| crystal | space group | theory | remark | result |
|---|---|---|---|---|
| monoclinic MnCrSe4 | P2/m | r2SCAN+rVV10 | - | C44 36.5 GPa; C55 13.7 GPa; C66 13.2 GPa; C15 0.2 GPa; C25 -6.4 GPa; C35 6.7 GPa |
| tetragonal Sc5ZnIn4 | P4/mmm | r2SCAN meta-GGA | - | C11 94.0 GPa; C12 58.3 GPa; C13 68.6 GPa; C33 83.5 GPa; C44 65.6 GPa; C66 60.8 GPa |
| monoclinic ZnMoF5 | C2/c | r2SCAN+U | elastically unstable | C44 -32.0 GPa; C55 34.2 GPa; C66 -2.6 GPa; C15 34.1 GPa; C25 -2.8 GPa; C35 1.6 GPa |
| Y4ZnGe3 | Pmm2 | r2SCAN meta-GGA | - | C11 143 GPa; C12 64.1 GPa; C13 28.5 GPa; C22 135 GPa; C23 42.6 GPa; C33 167 GPa |
| rhombohedral CaBi2MnO6 | R3 | r2SCAN+U | - | C15 -19.7 GPa |
| rhombohedral BiCuP2Se6 | R-3 | r2SCAN+rVV10 | - | C11 81.1 GPa; C12 32.7 GPa; C13 10.0 GPa; C33 29.3 GPa; C44 9.7 GPa; C14 -0.3 GPa |
| Hf3TiAl8 | R3m | r2SCAN meta-GGA | - | C11 265 GPa; C12 54.1 GPa; C13 58.8 GPa; C33 262 GPa; C44 110 GPa; C14 6.6 GPa |
| monoclinic Ag2MgF8 | P21/c | r2SCAN meta-GGA | - | C44 18.5 GPa; C55 41.0 GPa; C66 6.4 GPa; C15 -0.8 GPa; C25 -1.0 GPa; C35 15.1 GPa |
| (H3O)HSO4 | P21/c | r2SCAN+rVV10 | - | C46 -1.6 GPa |
| orthorhombic Ti2Ta2NbB6 | Cmmm | r2SCAN meta-GGA | - | C11 589 GPa; C12 102 GPa; C13 158 GPa; C22 567 GPa; C23 136 GPa; C33 496 GPa |
| monoclinic CeCuS2 | P21/c | r2SCAN meta-GGA | - | C44 43.4 GPa; C55 37.3 GPa; C66 49.6 GPa; C15 3.5 GPa; C25 -3.9 GPa; C35 -2.8 GPa |
| tetragonal Ni9AlGe2 | P4/mmm | r2SCAN meta-GGA | - | C11 311 GPa; C12 159 GPa; C13 161 GPa; C33 309 GPa; C44 126 GPa; C66 129 GPa |
| monoclinic Sr3NbO6 | P21/c | r2SCAN meta-GGA | - | C46 -5.5 GPa |
| monoclinic auric selenide | C2/c | r2SCAN+rVV10 | elastically unstable | C11 118 GPa; C12 49.3 GPa; C13 34.0 GPa; C22 72.7 GPa; C23 32.8 GPa; C33 33.3 GPa |
| triclinic C13H13AgN4O3S | P-1 | r2SCAN+rVV10 | - | C24 0.8 GPa; C25 4.8 GPa; C26 2.8 GPa; C34 -1.6 GPa; C35 12.7 GPa; C36 0.0 GPa |
| monoclinic BaW2O4(PO4)2 | P21/c | r2SCAN meta-GGA | - | C46 0.3 GPa |